At the r²SCAN+rVV10 level, diffusion of the Si self-interstitial in bulk C54 TiSi2 (remark: the same calculation in r2SCAN missed its lab check) shows an E_mig of 0.07 eV.